compound & space group & method & calculated E_gap [eV] \\
\hline
BaMn3FeF11 & P6_3 & PBE0 & 3.5 \\